{"compound": "non-crystalline HfSiO4", "system": "reaction Hf-O + H2O → Hf-OH + H-O of one molecule with one Hf-O bond, at one 2.1 Å bond picked for a low transition state, with the attacked Hf bonded to 5 O, and the leaving O to 3 Hf at angles of 97° and 108° to the bond, before the molecule comes", "method": "r²SCAN+rVV10", "remark": "a learned potential made the glass", "Bader charge of the attacked Hf [e]": 2.61, "Bader charge of the leaving O [e]": -1.28}
{"compound": "non-crystalline HfO2", "system": "reaction Hf-O + HBr → Hf-Br + H-O of one molecule with one Hf-O bond, at one 2.12 Å bond picked as typical, with the attacked Hf bonded to 6 O, and the leaving O to 4 Hf at angles of 89°, 102° and 137° to the bond, before the molecule comes", "method": "r²SCAN+rVV10", "remark": "a learned potential made the glass", "Bader charge of the attacked Hf [e]": 2.63, "Bader charge of the leaving O [e]": -1.33}
{"compound": "non-crystalline Hf2Si2O5N2", "system": "reaction Hf-N + NH3 → Hf-NH2 + H-N of one molecule with one Hf-N bond, at one 2.06 Å bond picked for a low transition state, with the attacked Hf bonded to 3 O and 2 N, and the leaving N to 4 Hf at angles of 94°, 103° and 136° to the bond, at the transition state", "method": "r²SCAN+rVV10", "remark": "a learned potential made the glass; other bonds change too; the attacked bond doesn't fully break", "Bader charge of the attacked Hf [e]": 2.55, "Bader charge of the leaving N [e]": -1.66, "Bader charge of the molecule's N [e]": -1.41, "Bader charge of the transferred H [e]": 0.38}
{"compound": "non-crystalline HfAl2O5", "system": "reaction Hf-O + H2O → Hf-OH + H-O of one molecule with one Hf-O bond, at one 2 Å bond picked as typical, with the attacked Hf bonded to 7 O, and the leaving O to 1 Al and 2 Hf at angles of 103° and 121° to the bond, with the molecule beside it, before it reacts", "method": "r²SCAN+rVV10", "remark": "a learned potential made the glass", "Bader charge of the attacked Hf [e]": 2.63, "Bader charge of the leaving O [e]": -1.42, "Bader charge of the molecule's O [e]": -1.34, "Bader charge of the transferred H [e]": 0.64}